Computed values

Within optB88-vdW//r2SCAN+rVV10, the reaction SiMe(NMe2)3 → C7H20N3Si* + H* (by C-H scission, on the surface's metal atoms; SiMe(NMe2)3 = tris(dimethylamino)(methyl)silane) on bare TiN(100) (1.16 nm² cell) (remark: r2SCAN+rVV10 missed its lab check on barriers) is found to have an activation barrier relative to the adsorbed state of 1.68 eV and a transition-state energy relative to the separated reactants of 0.43 eV.
Within scalar-relativistic MP2, an isolated neutral S–Ir atom pair (lowest electronic state found, relative to the separated-atom limit) (remark: not checked against measurements) is found to have an interaction energy at a separation of 0.45 Å of 2372.5 eV, an interaction energy at a separation of 0.5 Å of 1708.1 eV, an interaction energy at a separation of 0.6 Å of 944.1 eV, an interaction energy at a separation of 0.7 Å of 557.6 eV, an interaction energy at a separation of 0.8 Å of 338.3 eV and an interaction energy at a separation of 0.9 Å of 205.4 eV.
A Ga atom (bonded to 5 O; to 6 O without the defect; 2.54 Å from the defect) at an O vacancy (charge 0; the missing O was bonded to 1 In, 2 Ga and 1 Zn; nearest metals In at 1.6 Å, Zn at 2.0 Å, Ga at 2.3 Å, Ga at 2.5 Å and Ga at 2.8 Å) in InGaZnO₄ (amorphous) was studied in HSE06 on r2SCAN geometries (remark: such values missed their lab check; a learned potential made the glass), where its C_Q (e²qQ/h) of ⁷¹Ga equals -18.0 MHz.
the aqueous reaction in which ethaneperoxoic acid oxidizes Si(OH)₂F-H at its Si–H bond (extra explicit H2O: 3, etchant: 1 mol/L, reaction type: multistep oxidation) was studied in ωB97M-V/SMD//B3LYP-D4 (remark: this method missed its lab check; probably too high, as this functional overestimates saddles with a long O-O bond), where its gas-phase ΔE_el part of the activation Gibbs energy at 25 °C equals 36.8 kJ mol⁻¹, its continuum solvation correction ΔΔG_solv to the free-energy barrier at 25 °C equals -6.2 kJ mol⁻¹, its ZPE contribution to ΔG‡ at 25 °C equals 7.8 kJ mol⁻¹, its thermal enthalpy contribution to ΔG‡ at 25 °C equals -5.0 kJ mol⁻¹ and its entropic barrier −TΔS‡ at 25 °C equals 61.4 kJ mol⁻¹.
Within r2SCAN-D4//ωB97X-D3(BJ), the gas-phase dissociative ionization e⁻ + Zr(MeCp)2Me(OMe) → Zr(MeCp)2Me + OCH3⁺ (rearranged) + 2 e⁻ (remark: not checked against measurements) is found to have an E_th (thermochemical, 0 K) of 11.62 eV.
A free-standing 0.19 nm thick (100) film of Mo₃Al (Pm3̄n) (1 atomic layer, both faces Al/Mo-terminated, 300 K, current along the less conductive in-plane <100> axis) was studied in PBEsol on rescaled r2SCAN geometries (remark: not checked against measurements; functionals differ widely on its moments; very sensitive to the Fermi level), where its ballistic conductance per unit width G/W equals 3.22 G₀/nm, its ballistic conductance per unit area equals 1.35 ×10¹⁵ S/m², its (G_bal/A)/(G_bal/A)_bulk equals 2.43, its ratio of electrical conductivity to that of the bulk for a common constant relaxation time equals 2.40 and its proportion of the ballistic conductance G_bal in the spin channel with the higher transmission equals 50 %.
Within LAK, ScCu₂ (I4/mmm) (remark: not checked against measurements) is found to have a product of bulk resistivity and electron mean free path for current along a, with constant mean free path of 13.4 ×10⁻¹⁶ Ω m², a c-axis ρ₀λ figure of merit in the constant-mean-free-path approximation of 16.5 ×10⁻¹⁶ Ω m² and an orientation-averaged ρ₀λ figure of merit in the constant-mean-free-path approximation of 14.3 ×10⁻¹⁶ Ω m².
Within r2SCAN+rVV10, t-HfO₂:Er (P42/nmc) with 18.8% Er on the cation sublattice and 4.69% charge-compensating V_O on the O sublattice (σ = 0, single SQS configuration, Hf₂₆Er₆O₆₁) (remark: the tetragonal cell is distorted, and is tetragonal only on average; the cell is held, and may deform if free; nearer to cubic than to tetragonal) is found to have a Z*(Er), mean of 3.93 e, a Z*(Hf), mean of 5.21 e and a Z*(O), mean of -2.61 e.
Within r2SCAN + Boltzmann transport with a constant mean free path, Ni2TiSn (Fm-3m) (r2SCAN structure) (remark: this method missed its lab check; the lattice has imaginary phonons at 295 K in one or more functionals) is found to have an effective carrier density derived from the magnitude of the averaged Hall coefficient at 295 K of 2.09 ×10²² cm⁻³ and a μ_H(295 K) per nm of mean free path of 2.32 cm² V⁻¹ s⁻¹.
Within RPBE//r2SCAN+rVV10, the ligand transfer F* + Al(C2H5)3 → C2H5* + AlF(C2H5)2, which hands C2H5 to a top Zn atom (originally bonded to 4 F and 1 O) on F-terminated wurtzite ZnO(101̄0) with 11.9 F/nm² (lateral cell area of 1.34 nm²) (remark: r2SCAN+rVV10 missed its lab check on barriers; a higher saddle may lie on the way; a lower path may exist; its electronic state is in doubt; the surface is metastable, as it has a lower form) is found to have a reverse barrier from the adsorbed products of 0.87 eV and a largest cumulative energy rise from any state to a later one on the reaction and desorption pathway of 0.38 eV.
Interstitial H at the I3 (T2) stacking fault on (0001) in elemental silicon (P6₃/mmc) (charge state +1) was studied in r²SCAN, where its H Bader charge (most energetically favorable site at or next to the fault plane) equals -0.76 e, its shortest H–host atom distance at the most energetically favorable site in or beside the fault equals 1.592 angstrom, its Bader charge of H far from the fault equals -0.76 e and its shortest bond length of H in the bulk-like region away from the fault equals 1.59 angstrom.
Within ωB97M-V//PBE0-D3(BJ), gaseous Ga(OH) is found to have a ground-state multiplicity of 1.
Within r2SCAN+rVV10, single Ag atom on freestanding 1T-HfSe₂ monolayer with one Se vacancy in the top Se layer (binding site reached from above, in-plane periodic sheet, 47 atoms per cell excluding the adatom) (remark: the spin state depends on the k-mesh) is found to have a top filled electronic level, measured from the vacuum level on the side where the atom sits of -4.91 eV and an E_LUMO vs. vacuum level on the side with the atom of -4.80 eV.
Within r2SCAN-D4//ωB97X-D3(BJ), gaseous Ir(Me-amd)(C2H4)2 (name: (N,N'-dimethylacetamidinato)bis(ethylene)iridium) (remark: not checked against measurements) is found to have a VIE of 6.75 eV, a first adiabatic ionization energy of 6.43 eV, an EA_ad of 0.02 eV and an anion vertical detachment energy of 1.84 eV.
Within LAK, ScAlGe (Cmcm) (crystal structure from r2SCAN, cell edges a, c, b in order of increasing length) is found to have a product of bulk resistivity and electron mean free path for current along a, with constant mean free path of 14.2 ×10⁻¹⁶ Ω m², a (ρ₀λ)_b, constant mean free path of 24.8 ×10⁻¹⁶ Ω m², a c-axis ρ₀λ figure of merit in the constant-mean-free-path approximation of 23.1 ×10⁻¹⁶ Ω m² and a ρλ product (constant mean free path, from the direction-averaged conductivity) of 19.5 ×10⁻¹⁶ Ω m².
F⁺ elimination from SiF₂Cl⁺ in vacuum to yield SiFCl was studied in ωB97M-V//ωB97X-D3(BJ) (remark: not checked against measurements), where its dissociation energy (T = 0 K) equals 13.37 eV.
a 3-layer stack of MoSi2N4 in AbBcBbA BcCaCcB AbBcBbA stacking (sites lettered from the bottom, anions in capitals) was studied in LDA (remark: not checked against measurements), where its valence band edge E_v relative to the vacuum above the top surface equals -5.534 eV and its vacuum-aligned CBM (top-side vacuum reference) equals -3.950 eV.
Within scalar-relativistic ωB97M-V, an isolated neutral V–As atom pair (spin-polarized (unrestricted), lowest state found) (remark: unlike r2SCAN's) is found to have a net unpaired electron count at an internuclear distance of 1.5 Å of 2.
Within LAK on r2SCAN geometries, an O atom (bonded to 3 In and 1 Ga; 2.97 Å from the defect) at interstitial H (charge -1; as H on metal; nearest metals Ga at 1.6 Å, Ga at 2.0 Å, Ga at 2.8 Å, In at 3.2 Å and In at 3.2 Å) in amorphous In-Ga oxide (In:Ga = 1:1) (remark: such values missed their lab check; a learned potential made the glass; usually not the lowest form at this charge) is found to have a ¹⁷O quadrupole coupling C_Q (eQV_zz/h) of 2.49 MHz.
A surface Al atom (bonded to 4 O, and to O of the adsorbate; 1.7 Å below the adsorbate-free surface's top heavy atom) beside reacted HCOOH (split into CHO2 (on Al) and H (on O)) on a-Al₂O₃ (7.2 OH/nm²) (adsorbed at an areal density of 0.90/nm²) was studied in r2SCAN on r2SCAN+rVV10 geometries (remark: one small patch, and a learned potential made the glass; the surface is metastable, as it has a lower form; other products may be lower), where its Bader charge on Al in the ground state equals 2.52 e and its Bader charge of Al with the core hole (hole charge included) equals 2.98 e.
Within ωB97M-V/SMD//B3LYP-D4, TS2 (Si(OH)₃-NHSi(CH₃)₃ + HF, Si–N cleavage, SiCN cluster model, aq.) (3 further explicit waters, etchant at 1 mol/L, associative path; at this point: Si-N breaks) is found to have a Wiberg bond index of the Si–N bond to the leaving group of 0.13, an intrinsic atomic orbital (IAO) charge on the Si center of 1.97 e and a q_IAO(leaving N) of -0.98 e.
Within transition-state theory on r2SCAN+rVV10, the reaction Ru(cymene)(chd) → C16H21Ru* + H* (by C-H scission; Ru(cymene)(chd) = (1,3-cyclohexadiene)(p-cymene)ruthenium) on clean C54-TiSi₂(001) (1.57 nm² supercell, gas pressure 10 Pa) (remark: this method missed its lab check on sticking probabilities; a higher saddle may lie on the way; the adsorbed molecule has a nearly broken bond; the slab has a lower form) is found to have an Arrhenius activation energy for reaction from the adsorbed state (250 °C) of 0.26 eV, a lg(A/s⁻¹) for the forward reaction of the adsorbed reactant, T = 250 °C of 13.1 and a log10[k(250 °C)/s⁻¹] for the adsorbed precursor state reacting of 10.6.
A fluorine interstitial defect next to a hydrogen interstitial defect (Fᵢ–Hᵢ) in baddeleyite-type hafnium dioxide (charge +1, spin 1/2, about C1 symmetry, nucleus: Hf with 7 O at 2.07 to 2.20 Å, 2.17 Å from the atom with the most spin) was studied in HSE (remark: the isotropic part lacks core polarization), where its A_iso(¹⁷⁷Hf) equals -18.6 MHz and its b(¹⁷⁷Hf) in A∥ = a + 2b equals -0.77 MHz.
H interstitial in amorphous Ga-Zn-O (Ga:Zn = 1:2) (hydroxyl on Ga and Zn (O–metal distances 1.96 and 2.07 Å in that order), charge -1, closest O to H outside the hydroxyl at 2.21 Å) was studied in r²SCAN (remark: a learned potential made the glass; this method's wavenumbers just missed their lab check), where its harmonic ν(O-H) equals 3677 cm-1, its r(O–H) equals 0.970 angstrom and its q_Bader(H) equals 0.60 e.